Calculated properties

2H-tungsten(IV) sulfide, niobium–chlorine complex (Nb(W)–Cl(S)), 2H polytype, at the measured lattice, charge 0, atom: Cl with 2 W at 2.47 Å, 1 Nb at 2.50 Å and 4 S at 3.14 to 3.17 Å, part of the defect; HSE06 ΔSCF on r²SCAN geometries (remark: such values missed their lab check, which had only other elements); Cl 2p core-level binding energy shift relative to substitutional Cl on the S site in charge state +1 -0.68 eV
2H-MoS2 (space group P63/mmc), Cl on S's site next to Re on Mo's site, 2H polytype, at the measured lattice, charge 0, atom: Cl with 2 Mo at 2.49 Å, 4 S at 2.97 to 3.21 Å and 1 Re at 3.12 Å, part of the defect; PBEsol ΔSCF on r²SCAN geometries (remark: such values missed their lab check, which had only other elements); Cl 2p core-level binding energy shift relative to substitutional Cl on the S site in charge state +1 -1.86 eV